DFT results

low-density non-crystalline InGaZnO4 (mass density 4.75 g/cm³), Zn atom (bonded to 4 O; 3.75 Å from the defect) at interstitial H (charge -1; as H on metal; nearest metals Ga at 1.7 Å, Zn at 1.7 Å, Zn at 3.4 Å, In at 3.6 Å and Zn at 3.6 Å)
functional: r²SCAN
remark: such values missed their lab check; a learned potential made the glass; usually not the lowest form at this charge
quadrupole coupling C_Q of ⁶⁷Zn: -27.2 MHz
field-gradient asymmetry η: 0.66

In-Ga-Zn oxide (amorphous, 1:1:4 metal atomic ratio), Zn atom (bonded to 4 O; 3.61 Å from the defect) at interstitial H (charge -1; as H on metal; nearest metals Zn at 1.7 Å, In at 2.0 Å, Zn at 2.4 Å, Zn at 3.1 Å and Ga at 3.3 Å)
functional: LAK on r2SCAN geometries
remark: such values missed their lab check; a learned potential made the glass; usually not the lowest form at this charge; the sign means little, as η is near 1
quadrupole coupling C_Q of ⁶⁷Zn: 20.1 MHz

Ga-Zn-O in the amorphous phase (Ga:Zn at. ratio 1:5), Zn atom (bonded to 4 O at 1.91 to 2.13 Å), defect-free, quenched sample 2
functional: LAK on r2SCAN geometries
remark: such values missed their lab check; a learned potential made the glass
quadrupole coupling C_Q of ⁶⁷Zn: 22.1 MHz

Ga-Zn-O in the amorphous phase (Ga:Zn at. ratio 1:2), Zn atom (bonded to 5 O at 1.92 to 2.30 Å), defect-free, quenched sample 2
functional: HSE06 on r2SCAN geometries
remark: such values missed their lab check; a learned potential made the glass; the sign means little, as η is near 1
quadrupole coupling C_Q of ⁶⁷Zn: 15.9 MHz

In-Zn-O in the amorphous phase (In:Zn at. ratio 1:1), Zn atom (bonded to 4 O at 1.97 to 2.05 Å), defect-free, quenched sample 1
functional: LAK on r2SCAN geometries
remark: such values missed their lab check; a learned potential made the glass
quadrupole coupling C_Q of ⁶⁷Zn: 30.2 MHz

In-Zn-O in the amorphous phase (In:Zn at. ratio 1:5), Zn atom (bonded to 5 O; to 4 O without the defect; 2.46 Å from the defect) at an O vacancy holding two H (charge +2; as one H on metal and a hydroxyl; the missing O was bonded to 1 In and 3 Zn; nearest metals Zn at 1.9 Å, Zn at 2.2 Å, In at 2.3 Å, Zn at 2.8 Å and Zn at 3.1 Å)
functional: r²SCAN
remark: such values missed their lab check; a learned potential made the glass
quadrupole coupling C_Q of ⁶⁷Zn: 16.0 MHz
field-gradient asymmetry η: 0.39

Ga-Zn-O in the amorphous phase (Ga:Zn at. ratio 1:1), Zn atom (bonded to 4 O; 3.14 Å from the defect) at an O vacancy holding one H (charge -1; as H on metal; the missing O was bonded to 2 Ga and 2 Zn; nearest metals Ga at 1.5 Å, Ga at 1.6 Å, Zn at 1.9 Å, Zn at 2.4 Å and Zn at 2.9 Å)
functional: r²SCAN
remark: such values missed their lab check; a learned potential made the glass; metals trap two of the electrons, and in HSE06 such forms are almost never as stable as charge +1; the sign means little, as η is near 1
quadrupole coupling C_Q of ⁶⁷Zn: -23.3 MHz
field-gradient asymmetry η: 0.91

In-Ga-Zn oxide (amorphous, 5:1:6 metal atomic ratio), Zn atom (bonded to 4 O; 3.43 Å from the defect) at interstitial H (charge -1; as a hydroxyl; nearest metals Zn at 2.3 Å, Zn at 2.3 Å, Zn at 2.5 Å, In at 2.6 Å and Ga at 2.7 Å)
functional: LAK on r2SCAN geometries
remark: such values missed their lab check; a learned potential made the glass; it may ionize in a larger cell; metals trap two of the electrons, and in HSE06 such forms are almost never as stable as charge +1; includes a lasting rearrangement of the glass
quadrupole coupling C_Q of ⁶⁷Zn: 31.6 MHz

amorphous In-Zn oxide (In:Zn = 1:3), Zn atom (bonded to 4 O; 3.47 Å from the defect) at an O vacancy (charge +2; the missing O was bonded to 2 In and 2 Zn; nearest metals In at 1.6 Å, Zn at 2.8 Å, In at 2.8 Å, Zn at 3.2 Å and Zn at 3.2 Å)
functional: r²SCAN
remark: such values missed their lab check; a learned potential made the glass; includes a lasting rearrangement of the glass
quadrupole coupling C_Q of ⁶⁷Zn: 9.0 MHz
field-gradient asymmetry η: 0.86

In-Ga-Zn oxide (amorphous, 1:1:2 metal atomic ratio), Zn atom (bonded to 4 O; 2.27 Å from the defect) at interstitial H (charge -1; as H on metal; nearest metals Zn at 1.7 Å, In at 1.9 Å, Zn at 2.3 Å, Zn at 2.9 Å and Ga at 3.1 Å)
functional: HSE06 on r2SCAN geometries
remark: such values missed their lab check; a learned potential made the glass; usually not the lowest form at this charge; includes a lasting rearrangement of the glass
quadrupole coupling C_Q of ⁶⁷Zn: -29.6 MHz

amorphous In-Ga-Zn oxide (In:Ga:Zn = 1:2:1), Zn atom (bonded to 4 O at 1.94 to 1.98 Å), defect-free, quenched sample 4
functional: r²SCAN
remark: such values missed their lab check; a learned potential made the glass
quadrupole coupling C_Q of ⁶⁷Zn: 10.4 MHz
field-gradient asymmetry η: 0.80

In-Ga-Zn oxide (amorphous, 1:3:2 metal atomic ratio), Zn atom (neighbours O at 2.01, 2.02, 2.06 and 2.23 Å; H at 1.78 Å; nearest metal In at 2.97 Å; 1.78 Å from the defect) at interstitial H (charge -1; as H on metal; nearest metals Zn at 1.8 Å, In at 1.9 Å, Ga at 2.7 Å, In at 3.2 Å and Ga at 3.2 Å)
functional: r²SCAN
remark: such values missed their lab check; a learned potential made the glass; usually not the lowest form at this charge
quadrupole coupling C_Q of ⁶⁷Zn: 19.2 MHz
field-gradient asymmetry η: 0.47

In-Ga-Zn oxide (amorphous, 5:1:3 metal atomic ratio), Zn atom (bonded to 4 O; 3.82 Å from the defect) at interstitial H (charge -1; as H on metal; nearest metals In at 1.8 Å, In at 2.3 Å, In at 2.4 Å, Zn at 2.7 Å and In at 3.4 Å)
functional: LAK on r2SCAN geometries
remark: such values missed their lab check; a learned potential made the glass; usually not the lowest form at this charge; includes a lasting rearrangement of the glass
quadrupole coupling C_Q of ⁶⁷Zn: 18.2 MHz

amorphous In-Ga-Zn oxide (In:Ga:Zn = 2:3:1), Zn atom (with a share of the trapped electrons; neighbours O at 2.01, 2.03 and 2.05 Å; nearest metal In at 2.70 Å; 3.5 Å from the defect) at interstitial H (charge -1; as a hydroxyl; nearest metals Ga at 2.3 Å, Ga at 2.4 Å, Ga at 2.5 Å, In at 2.5 Å and In at 2.8 Å)
functional: LAK on r2SCAN geometries
remark: such values missed their lab check; a learned potential made the glass; it may ionize in a larger cell; metals trap two of the electrons, and in HSE06 such forms are almost never as stable as charge +1
quadrupole coupling C_Q of ⁶⁷Zn: 13.6 MHz
field-gradient asymmetry η: 0.18

amorphous In-Zn oxide (In:Zn = 2:1), Zn atom (bonded to 4 O; to 5 O without the defect; 3.62 Å from the defect) at interstitial H (charge -1; as H on metal; nearest metals Zn at 1.6 Å, In at 2.1 Å, In at 3.1 Å, In at 3.6 Å and Zn at 3.6 Å)
functional: HSE06 on r2SCAN geometries
remark: such values missed their lab check; a learned potential made the glass; usually not the lowest form at this charge
quadrupole coupling C_Q of ⁶⁷Zn: 31.7 MHz

In-Ga-Zn oxide (amorphous, 1:3:6 metal atomic ratio), Zn atom (bonded to 4 O at 1.92 to 2.04 Å), defect-free, quenched sample 1
functional: HSE06 on r2SCAN geometries
remark: such values missed their lab check; a learned potential made the glass
quadrupole coupling C_Q of ⁶⁷Zn: 22.4 MHz

amorphous Ga-Zn oxide (Ga:Zn = 2:1), Zn atom (bonded to 4 O; to 5 O without the defect; 2.61 Å from the defect) at an O vacancy (charge 0; the missing O was bonded to 2 Ga and 2 Zn; nearest metals Ga at 1.4 Å, Ga at 1.6 Å, Zn at 2.1 Å, Zn at 2.6 Å and Ga at 3.4 Å)
functional: HSE06 on r2SCAN geometries
remark: such values missed their lab check; a learned potential made the glass
quadrupole coupling C_Q of ⁶⁷Zn: -30.0 MHz

amorphous In-Zn oxide (In:Zn = 1:2), Zn atom (bonded to 4 O; 3.87 Å from the defect) at an O vacancy holding one H (charge -1; as H on metal; the missing O was bonded to 2 In and 2 Zn; nearest metals Zn at 1.9 Å, Zn at 2.0 Å, In at 2.2 Å, In at 2.4 Å and Zn at 3.3 Å)
functional: HSE06 on r2SCAN geometries
remark: such values missed their lab check; a learned potential made the glass; it may ionize in a larger cell; metals trap two of the electrons, and in HSE06 such forms are almost never as stable as charge +1
quadrupole coupling C_Q of ⁶⁷Zn: 18.8 MHz

In-Ga-Zn oxide (amorphous, 2:1:1 metal atomic ratio), Zn atom (neighbours O at 1.89, 1.94 and 1.98 Å; H at 1.67 Å; nearest metal Zn at 2.99 Å; 1.67 Å from the defect) at an O vacancy holding one H (charge -1; as H on metal; the missing O was bonded to 3 In and 1 Zn; nearest metals Zn at 1.8 Å, In at 2.2 Å, In at 2.7 Å, In at 2.8 Å and In at 3.4 Å)
functional: HSE06 on r2SCAN geometries
remark: such values missed their lab check; a learned potential made the glass; it may ionize in a larger cell; metals trap two of the electrons, and in HSE06 such forms are almost never as stable as charge +1
quadrupole coupling C_Q of ⁶⁷Zn: 14.5 MHz
field-gradient asymmetry η: 0.62